| formula | space group | system | functional | remark | result |
|---|---|---|---|---|---|
| Mo₃Ta | R-3m | - | GGA-PBEsol | - | near-Fermi-level density of states (DOS, window half-width ≈ 0.4 eV) 0.524 states/eV per atom |
| WNbVTaO₈ | Imm2 | - | GGA-PBEsol | - | near-Fermi-level density of states (DOS, window half-width ≈ 0.4 eV) 0.360 states/eV per atom |
| cuprostibite (Cu₂Sb) | - | tin incorporated on the antimony sublattice (Sn_Sb), 25% Sn-doped | GGA-PBE | - | near-Fermi-level density of states (DOS, window half-width ≈ 0.4 eV) 0.316 states/eV per atom |
| NiP | Pbca | - | WC | - | near-Fermi-level density of states (DOS, window half-width ≈ 0.4 eV) 0.371 states/eV per atom |
| AuSrSi₃ | I4mm | arsenic incorporated on the silicon sublattice (As_Si) (5-fold site), substituted fraction x = 1/15 | r²SCAN | - | near-Fermi-level density of states (DOS, window half-width ≈ 0.4 eV) 0.247 states/eV per atom |
| alpha-MgPd3 | I4/mmm | neutral Pd vacancy (site 2 of 3), 32-atom cell | GGA-PBE | doubtful | near-Fermi-level density of states (DOS, window half-width ≈ 0.4 eV) 0.707 states/eV per atom |
| Nb₃TaN₄ | Imm2 | neutral nitrogen-site vacancy (V_N) (next to 5 Nb and 1 Ta), supercell of 32 atoms | r²SCAN | - | near-Fermi-level density of states (DOS, window half-width ≈ 0.4 eV) 0.282 states/eV per atom |
| MoTaSe₂Te₂ | P3m1 | neutral selenium-site vacancy (V_Se) (next to 3 Mo), supercell of 24 atoms | r2SCAN+rVV10 | - | near-Fermi-level density of states (DOS, window half-width ≈ 0.4 eV) 0.471 states/eV per atom |
| orthorhombic PtSi | - | neutral interstitial boron (Bᵢ), supercell of 32 atoms | GGA-PBEsol | - | near-Fermi-level density of states (DOS, window half-width ≈ 0.4 eV) 0.276 states/eV per atom |
| SnHgNa₂ | F-43m | - | revPBE+D3(BJ) | - | near-Fermi-level density of states (DOS, window half-width ≈ 0.4 eV) 0.183 states/eV per atom |
| Zr₂HfN₃ | P-3m1 | lead incorporated on the zirconium sublattice (Pb_Zr), substituted fraction x = 1/8 | GGA-PBEsol | - | near-Fermi-level density of states (DOS, window half-width ≈ 0.4 eV) 0.286 states/eV per atom |
| WNbTe₄ | P-6m2 | tantalum incorporated on the niobium sublattice (Ta_Nb), 11.1% Ta-doped | DFT-LDA | doubtful: the cells may differ in a second way, such as a distortion that only some of them made, so their differences needn't come from the stated change | near-Fermi-level density of states (DOS, window half-width ≈ 0.4 eV) 0.427 states/eV per atom |
| Nb₂Se₃ | P-1 | neutral selenium-site vacancy (V_Se) (5-fold site), supercell of 30 atoms | GFN1-xTB (tight binding) | - | near-Fermi-level density of states (DOS, window half-width ≈ 0.4 eV) 1.304 states/eV per atom |
| Al₂B₂PN₃ | Pm | - | GGA-PBEsol | doubtful | near-Fermi-level density of states (DOS, window half-width ≈ 0.4 eV) 0.152 states/eV per atom |
| AlBaSi | P-6m2 | - | GGA-PBEsol | - | near-Fermi-level density of states (DOS, window half-width ≈ 0.4 eV) 0.544 states/eV per atom |
| Ge₄SnC₃ | P3m1 | - | GGA-PBEsol | - | near-Fermi-level density of states (DOS, window half-width ≈ 0.4 eV) 0.160 states/eV per atom |
| NbVCN | R3m | boron incorporated on the carbon sublattice (B_C), substituted fraction x = 1/7 | GGA-PBE | - | near-Fermi-level density of states (DOS, window half-width ≈ 0.4 eV) 0.473 states/eV per atom |
| NiAs-type AlAs(11-20) slab | - | film thickness 9.4 Å | PBE+D3(BJ) | - | near-Fermi-level density of states (DOS, window half-width ≈ 0.4 eV) 0.250 states/eV per atom |
| AlCd₂AgTe₄ | Pmm2 | bismuth incorporated on the tellurium sublattice (Bi_Te) (next to 1 Ag, 1 Al and 2 Cd), substituted fraction x = 1/16 | GGA-PBEsol | doubtful | near-Fermi-level density of states (DOS, window half-width ≈ 0.4 eV) 0.130 states/eV per atom |
| YRh2 | Fd-3m | - | DFT-LDA | - | near-Fermi-level density of states (DOS, window half-width ≈ 0.4 eV) 0.694 states/eV per atom |
| NbVO₄ | Imm2 | - | r²SCAN | - | near-Fermi-level density of states (DOS, window half-width ≈ 0.4 eV) 0.094 states/eV per atom; spin polarization P close to the Fermi level 83.84 %; highest spin moment of any atom 1.276 μB |
| SnGe | F-43m | - | r²SCAN | - | near-Fermi-level density of states (DOS, window half-width ≈ 0.4 eV) 0.034 states/eV per atom |
| TiVO4 | Cmmm | Nb substituting for Ti, 1 in 4 | GGA-PBE | - | near-Fermi-level density of states (DOS, window half-width ≈ 0.4 eV) 0.445 states/eV per atom; spin polarization P close to the Fermi level 94.08 %; M_tot per cell 4.999 μB; highest spin moment of any atom 1.163 μB |
| TiNbW2Al12 | I4/mmm | neutral Al vacancy (next to 8 Al, 1 Nb, 1 Ti and 2 W), 32-atom cell | GGA-PBE | - | near-Fermi-level density of states (DOS, window half-width ≈ 0.4 eV) 0.314 states/eV per atom |